Simulation summary

DD-r2SCANH with spin-orbit coupling run on AlHgO9P3 in #188 finished: DD-r2SCANH minimum direct gap minus fundamental gap = 0.10 eV
DD-r2SCANH with spin-orbit coupling run on Mo3O2S6 in #150 finished: DD-r2SCANH minimum direct gap minus fundamental gap = 0.00 eV